DFT results

Calculations on the transition state in the aqueous cleavage of the Ge-H bond of GeH3-H by HF with H3O⁺ (3 further explicit waters, etchant at 1 mol/L, its parts already together, direct path with no adduct; at this point: Ge-F forms, Ge-H breaks and 3 H transfers) with ωB97M-V/SMD//B3LYP-D4 yield a Ge-H Wiberg bond order (bond to the leaving group) of 0.44, an intrinsic atomic orbital partial charge on the central germanium atom of 0.66 e, an IAO atomic charge on the departing H atom of -0.18 e and a bond order (Wiberg) of the nascent Ge–F bond of 0.26.